## hexagonal MoN in #194, neutral O interstitial, 32-site supercell
DFT-PBE results
density of electronic states g(E) within roughly 0.4 eV on either side of the Fermi level: 0.416 states/eV per atom

## monoclinic W3Ag in #10, neutral W vacancy (site 2 of 2), 24-site supercell
DFT-PBE results
density of electronic states g(E) within roughly 0.4 eV on either side of the Fermi level: 0.700 states/eV per atom

## SiSn in Pmma
DFT-PBE results
density of electronic states g(E) within roughly 0.4 eV on either side of the Fermi level: 0.118 states/eV per atom

## osbornite (TiN), neutral Ti vacancy, 32-site supercell
PBE+rVV10L results
remark: doubtful: the k-mesh, or the interpolation on it, may be too coarse
density of electronic states g(E) within roughly 0.4 eV on either side of the Fermi level: 0.400 states/eV per atom

## hexagonal Ni2Ge in #194, Cd substituting for Ge, 8.33% Cd doping
revPBE results
density of electronic states g(E) within roughly 0.4 eV on either side of the Fermi level: 0.616 states/eV per atom

## trigonal NbSi2C3 in #156, B substituting for C (site 2 of 6), 5.56% B doping
DFT-PBEsol results
density of electronic states g(E) within roughly 0.4 eV on either side of the Fermi level: 0.281 states/eV per atom

## Hf3Ge2 in P4/mbm
vdW-DF-C09 results
density of electronic states g(E) within roughly 0.4 eV on either side of the Fermi level: 0.637 states/eV per atom

## SiC in Pm, O substituting for C (site 2 of 6), 1 in 12
TPSS results
density of electronic states g(E) within roughly 0.4 eV on either side of the Fermi level: 0.095 states/eV per atom

## Ti2CSn MAX phase in #194, B substituting for C, 25% B-doped, at a (0001) biaxial strain of +1.6% (ordered structure's axes)
DFT-PBE results
density of electronic states g(E) within roughly 0.4 eV on either side of the Fermi level: 0.447 states/eV per atom

## cubic W in #229, substitutional Nb dopant, 3.12% Nb doping
DFT-PBEsol results
density of electronic states g(E) within roughly 0.4 eV on either side of the Fermi level: 0.452 states/eV per atom

## monoclinic Ga2NAs in #8
DFT-PBE results
density of electronic states g(E) within roughly 0.4 eV on either side of the Fermi level: 0.065 states/eV per atom

## trigonal InGaNSb in #156, Sn substituting for Ga, 25% Sn doping
DFT-PBEsol results
density of electronic states g(E) within roughly 0.4 eV on either side of the Fermi level: 0.257 states/eV per atom

## CsCl-type CaHg in Pm-3m
DFT-r2SCAN results
density of electronic states g(E) within roughly 0.4 eV on either side of the Fermi level: 0.562 states/eV per atom

## hexagonal TaHfSe4 in #187, Br substituting for Se (next to 3 Hf), 1/16 substitution
DFT-PBE results
density of electronic states g(E) within roughly 0.4 eV on either side of the Fermi level: 0.551 states/eV per atom

## trigonal Ga2Al2N3As in #156
DFT-PBEsol results
remark: doubtful
density of electronic states g(E) within roughly 0.4 eV on either side of the Fermi level: 0.167 states/eV per atom

## Zn2Al5 in C2/m
DFT-PBEsol results
density of electronic states g(E) within roughly 0.4 eV on either side of the Fermi level: 0.376 states/eV per atom